DFT results

The (100) surface of MgCd4S3Te2 (I-4m2) (4.3 Å film) was studied in TM (remark: doubtful: it includes the strain energy of another functional's geometry), where its γ_surf equals 0.36 J/m^2.
A (11-20)-oriented surface of BaRhCu2 (No. 160) (6.4 Å thin film) was studied in r2SCAN, where its γ_surf equals 1.03 J/m^2.
A (10-10)-oriented surface of SrPdIn (No. 189) (6.5 Å thin film) was studied in r²SCAN+D3(BJ)-ATM, where its γ_surf equals 0.89 J/m^2.
The (001) surface of YNiZn3 (P21/m) (13.0 Å film) was studied in r2SCAN, where its γ_surf equals 1.26 J/m^2.
Within rigid-ion Morse (force field), a (0001)-oriented surface of ilmenite-type zinc metastannate (18.7 Å thin film) is found to have a γ_surf of 0.87 J/m^2.
The (11-20) surface of V2Ru3Ge2 (R3m) (6.2 Å film) was studied in PET-OMAD-S (machine-learned potential), where its γ_surf equals 2.16 J/m^2.
Within r2SCAN, a (001)-oriented surface of V2W5 (No. 12) (13.7 Å thin film) is found to have a γ_surf of 3.99 J/m^2.
A (10-10)-oriented surface of Zr3CoNi2Al3 (No. 189) (11.7 Å thin film) was studied in MS-B86bl (remark: doubtful: it includes the strain energy of another functional's geometry), where its γ_surf equals 2.14 J/m^2.
A (10-10)-oriented surface of MnCoGe (No. 194) (3.5 Å thin film) was studied in PBEsol, where its γ_surf equals 2.10 J/m^2.
Within r2SCAN, the (001) surface of ZrCoSi (Pnma) (10.6 Å film) is found to have a γ_surf of 2.68 J/m^2.
The (11-20) surface of Ir3Zn (P-6m2) (8.2 Å film) was studied in LDA (remark: doubtful: it includes the strain energy of another functional's geometry), where its γ_surf equals 3.45 J/m^2.
Within r²SCAN+SOC, a (010)-oriented surface of Ta2Rh3 (No. 43) (13.1 Å thin film) is found to have a γ_surf of 2.89 J/m^2.
Within r2SCAN, a (100)-oriented surface of RbLiCl2 (No. 63) (10.2 Å thin film) is found to have a γ_surf of 0.28 J/m^2.
A (10-10)-oriented surface of BaIrGa2 (No. 194) (7.4 Å thin film) was studied in HSE06 (remark: doubtful: it includes the strain energy of another functional's geometry), where its γ_surf equals 0.94 J/m^2.
Within PBEsol, the (110) surface of LaPdIn4 (Cmcm) (4.4 Å film) is found to have a γ_surf of 0.96 J/m^2.
Within vdW-DF2, the (010) surface of TaMn2B4 (Immm) (6.2 Å film) (remark: doubtful: it includes the strain energy of another functional's geometry) is found to have a γ_surf of 2.79 J/m^2.
A (010)-oriented surface of InGaNAs (No. 8) (7.4 Å thin film) was studied in r²SCAN+rVV10 (remark: doubtful: it includes the strain energy of another functional's geometry), where its γ_surf equals 0.46 J/m^2.
Within HSE06, a (11-20)-oriented surface of HfPd4Al3 (No. 166) (8.8 Å thin film) (remark: doubtful: it includes the strain energy of another functional's geometry) is found to have a γ_surf of 1.37 J/m^2.
A (001)-oriented surface of Ca4Mg (No. 114) (15.4 Å thin film) was studied in r2SCAN, where its γ_surf equals 0.62 J/m^2.
Within HSE06, a (10-10)-oriented surface of Y3Pt2AuZn3 (No. 189) (18.9 Å thin film) (remark: doubtful: it includes the strain energy of another functional's geometry) is found to have a γ_surf of 1.51 J/m^2.
A (11-20)-oriented surface of Co2AgAl4 (No. 166) (4.2 Å thin film) was studied in EAM (force field), where its γ_surf equals 1.38 J/m^2.
A (010)-oriented surface of CdZn2O3 (No. 9) (10.1 Å thin film) was studied in PBEsol, where its γ_surf equals 0.95 J/m^2.
Within PET-MAD-S 1.6 (machine-learned potential), a (11-20)-oriented surface of radium oxide (RaO) (No. 194) (11.6 Å thin film) (remark: doubtful) is found to have a γ_surf of 0.07 J/m^2.
Within LDA, a (010)-oriented surface of Al2Ge2O7 (No. 14) (14.4 Å thin film) (remark: doubtful: it includes the strain energy of another functional's geometry) is found to have a γ_surf of 1.24 J/m^2.